Computed values

According to ωB97X-D3(BJ), the gas-phase oxidative addition of H2S to Rh(CH2CHCH2)(CO) to form RhH(CH2CHCH2)(SH)(CO) has an entropy change of the reaction at 298 K and 1 bar of -154.9 J/(mol K) and a reaction zero-point energy change ΔE_ZPE of 9.3 kJ/mol.
At the ωB97X-D3(BJ) level, the gas-phase oxidative addition NbHCp2 + SiH4 → NbH2(SiH3)Cp2 shows an entropy change of the reaction at 298 K and 1 bar of -176.9 J/(mol K) and a reaction zero-point energy change ΔE_ZPE of 15.3 kJ/mol.